DFT results

vdW-DF2 gives C2H5OH* on an otherwise adsorbate-free Cu(110) facet (not dissociated, surface concentration 0.93E14 cm-2) a min. d(O–Cu), adsorbate O to surface Cu of 2.23 angstrom.